First-principles data

HSEsol predicts that HgAg₂GeTe₃S [Cm] has a formation enthalpy of -0.19 eV/atom.
r2SCAN gives InScBa₂O₅ [Ima2] a formation enthalpy of -2.88 eV/atom.